1. MoBaP2O8 [C2/m], under uniaxial strain of +2% in the [001] direction: revTPSS calculated energy band gap 0.00 eV
2. Ge5C3 [Amm2], under 15 GPa: PBE calculated energy band gap 0.00 eV